Simulation summary

PbSiO4 [P21] | DFT-r2SCAN | mean electron mass 0.67 electron masses